First-principles data

[r²SCAN+rVV10] trifluoroacetylacetone (enol) adsorbed on bare Co(0001), adsorbed without dissociation, 1.19/nm²: shortest bond from adsorbate C to surface Co = 1.95 Å, shortest bond from adsorbate O to surface Co = 2.03 Å, largest change in C-O bond length on adsorption = 0.120 Å, largest change in C-C bond length on adsorption = 0.106 Å, largest change in O-H bond length on adsorption = -0.061 Å
[rev-vdW-DF2] CH3C(N)NC adsorbed on the Al/Co termination of CoAl(110) (remark: the program warned about an electronic state): shortest bond from adsorbate C to surface Co = 1.83 Å, shortest bond from adsorbate C to surface Al = 2.31 Å, shortest bond from adsorbate N to surface Co = 1.92 Å, shortest bond from adsorbate N to surface Al = 2.01 Å, longest C-N bond length within the adsorbate = 1.36 Å, C-C bond length within the adsorbate = 1.49 Å